When tetragonal Al4AuCuY6 [I4/mmm, #139] is calculated with r²SCAN, the N(E) within ~0.4 eV of EF is 0.554 states/eV per atom, the shear modulus (VRH average) is 34.42 GPa, the VRH-averaged elastic modulus E is 88.76 GPa, the stiffness matrix element C11 is 125.8 GPa, the stiffness matrix element C12 is 20.17 GPa and the stiffness matrix element C13 is 63.03 GPa.

When orthorhombic AlGaZn6 [Cmmm, #65] (chemically ordered, P4/mmm) is calculated with TASK, the N(E) within ~0.4 eV of EF is 0.255 states/eV per atom.

When trigonal Co10TiNb [P312, #149] (external pressure of 1.5 GPa) is calculated with r²SCAN (remark: doubtful), the N(E) within ~0.4 eV of EF is 0.992 states/eV per atom, the spin polarization P close to the Fermi level is -59.53 % and the largest single-site spin moment (m_max) is 1.661 μ_B.

We ran r²SCAN on orthorhombic Al7InN2Sb6 [Pmm2, #25] (remark: doubtful: it relaxed to a cell whose proportions differ from the given one's by over 8%) and found that its N(E) within ~0.4 eV of EF is 0.234 states/eV per atom.

We ran PBEsol on tetragonal RhIrFe6Ti8 [I4/mmm, #139] and found that its N(E) within ~0.4 eV of EF is 0.764 states/eV per atom, its spin polarization P close to the Fermi level is 17.78 %, its shear modulus (VRH average) is 79.52 GPa, its VRH-averaged elastic modulus E is 211.9 GPa, its stiffness matrix element C11 is 310.4 GPa and its stiffness matrix element C12 is 151.9 GPa.

We ran PBEsol+D4 on CeAs5 [P21/m] and found that its N(E) within ~0.4 eV of EF is 1.620 states/eV per atom, its spin polarization P close to the Fermi level is 33.88 % and its largest single-site spin moment (m_max) is 0.395 μ_B.

We ran r²SCAN on monoclinic Sn3Ge5Pb6 [Cm, #8] and found that its N(E) within ~0.4 eV of EF is 0.153 states/eV per atom.

When monoclinic C6H8N8S8 [C2/m, #12] (external pressure of 3 GPa) is calculated with rVV10, the N(E) within ~0.4 eV of EF is 0.125 states/eV per atom.

When cubic CrBaF6 [Fm-3m, #225] (moments aligned ↑↑↓) is calculated with PBEsol, the N(E) within ~0.4 eV of EF is 0.523 states/eV per atom, the spin polarization P close to the Fermi level is 33.18 % and the largest single-site spin moment (m_max) is 1.577 μ_B.

We ran LDA on orthorhombic Ag14RuCo [Cmmm, #65] and found that its N(E) within ~0.4 eV of EF is 0.671 states/eV per atom, its spin polarization P close to the Fermi level is -36.85 % and its largest single-site spin moment (m_max) is 1.656 μ_B.

When monoclinic Nb4ScZrHf2 [Cm, #8] is calculated with PBEsol, the N(E) within ~0.4 eV of EF is 1.397 states/eV per atom and the energy measured from that of the Cmm2 ordering with an unlike-pair fraction of 0% is 4.296 meV per atom.

When orthorhombic In9Au3SrBa2 [Fmm2, #42] is calculated with r²SCAN, the N(E) within ~0.4 eV of EF is 0.394 states/eV per atom.